Simulation summary

crystal & symmetry & system & method & remark & total magnetic moment per cell [μ_B] & largest local spin magnetic moment μ$_{spin}$ [μ_B] \\
\hline
AgRbCsSb & No. 11 & neutral vacancy on the Sb sublattice, 32-atom cell & PBEsol+D3(BJ) & doubtful & 0.243 & 0.006 \\
lithium titanium pyrophosphate & No. 4 & Si substitutional on P (site 2 of 2), 1 in 8 & vdW-DF-C09 & - & 3 & 0.777 \\
MnHgF$_6$ & No. 148 & neutral vacancy on the Mn sublattice, 32-atom cell & DFT (LDA) & doubtful: the moment doesn't fit the electron count, so bands are partly filled on this k-mesh & 6.791 & 2.645 \\
cadmium carbodiimide & No. 166 & As substitutional on Cd, 1 in 8 & DFT-r2SCAN & doubtful: the moment doesn't fit the electron count, so bands are partly filled on this k-mesh & 0.850 & 0.277 \\